First-principles data

Sr2MgIn2N4 (space group C2/m) by DFT (r2SCAN) -> atomic volume 16 Å³ per atom